crystal; symmetry; case; method; formation energy [eV]
NbCrN; P4/nmm; neutral N-on-Cr antisite, 24-atom cell, from the pure elements; r²SCAN; 1.8